{"formula": "PbSnSTe", "sg": "R3m", "case": "-1.2% biaxial strain in the (0001) plane", "xc": "PET-OMat-S (machine-learned potential)", "strain energy Es [meV atom⁻¹]": 1.518, "mean in-plane stress (negative in compression) [GPa]": -0.660}
{"formula": "SiGe", "sg": "P3m1", "case": "at 2 GPa", "xc": "LAK", "average volume per atom [A^3/atom]": 21.6}